DFT results

HSE06 run on orthorhombic ZnInPS in Pca2_1, No. 29 finished: formation energy per atom = -0.61 eV atom⁻¹